First-principles data

Within GGA-PBEsol, NbRe$_2$ in P$\bar{3}$m1 is found to have an electrical resistivity at 300 K of 15.7 μΩ·cm.
fcc Ca in Fm-3m (+4.5% shear strain between [001] and [110]) was studied in GGA-PBEsol, where its electrical resistivity at 300 K equals 9.3 μΩ·cm. Experiment gives unstrained Ca (Fm-3m) a resistivity of 3.6 μΩ cm (298 K, conductivity).
Within GGA-PBEsol, 2H-Ag (at 4.5 GPa) is found to have an electrical resistivity at 300 K of 1.8 μΩ·cm. When Ag (fcc, Fm-3m) at ambient pressure is measured, the resistivity is 1.63 μΩ cm.
Within GGA-PBEsol, Zr3Sc in Pm-3m is found to have an electrical resistivity at 300 K of 48.0 μΩ·cm.
Within GGA-PBEsol, AlAg in R$\bar{3}$m is found to have an electrical resistivity at 300 K of 7.1 μΩ·cm.
NaCl-type ScSe was studied in GGA-PBEsol (remark: doubtful), where its electrical resistivity at 300 K equals 50.0 μΩ·cm.
Within GGA-PBEsol, V in Im$\bar{3}$m (at 8 GPa) (remark: doubtful) is found to have an electrical resistivity at 300 K of 20.9 μΩ·cm. Experiment gives V (bcc, Im-3m) at ambient pressure a resistivity of 20.1 μΩ cm (300 K, recommended, pure, corrected for thermal expansion).
Within r²SCAN, Nb$_2$MoN$_3$ in P$\bar{6}$m2 is found to have an electrical resistivity at 300 K of 52.4 μΩ·cm.